Q: What does vdW-DF-cx give for calcium on the strontium site in PdSrSb (I41md, No. 109) (1 of 10 replaced) (remark: doubtful: it includes the strain energy of another functional's geometry)?
A: The substitution energy is 0.31 eV.

Q: What does r2SCAN give for the (0 0 1) Pd2Ca5 surface (C2/c, No. 15) (film thickness 3.8 Å)?
A: The ⟨dNN⟩ is 2.840 Å, the film thickness (nucleus to nucleus) is 3.499 Å and the shortest interatomic contact is 2.795 Å.

Task: estimate the PBEsol result for a neutral vacancy on the rubidium sublattice (site 2 of 2) in Rb2Li4SbBi (Pmm2, No. 25) (32-atom supercell).
Answer: mean radial displacement of the defect's first coordination shell (positive outward) -0.034 Å and maximum atomic displacement in the host lattice 0.152 Å

Task: estimate the PBEsol result for Sb substituting for P (8-fold site) in La2Cu2P3 (P-1) (1 in 12).
Answer: substitution energy 1.07 eV

Task: estimate the r²SCAN+rVV10 result for a neutral vacancy on the oxygen sublattice in NiBa4O6 (R-3c, No. 167) (44-atom supercell).
Answer: calculated largest energy gap near the Fermi level 1.199 eV and calculated HOMO-LUMO gap 1.199 eV

Task: estimate the PBEsol result for Pb substituting for Al (site 2 of 2) in Fe4Al3Ge (P4/mmm) (1 in 12).
Answer: a 2.866 Å, c 11.46 Å, mean dopant-site bond length (CN = 8) 2.580 Å and per-atom volume change ΔV/V0 2.545 %

Q: What does HSEsol give for neutral antisite aluminum on the calcium sublattice in Al3PdCa2 (R-3m, No. 166) (24-atom supercell)?
A: The D(E) averaged from about 0.4 eV below to about 0.4 eV above EF is 0.382 states/eV per atom.

Task: estimate the HSE06 result for rhenium on the molybdenum site (next to 2 Mo, 8 Pt and 2 W) in Pt2MoW (Pm, No. 6) (1 of 8 replaced).
Answer: substitution energy 0.17 eV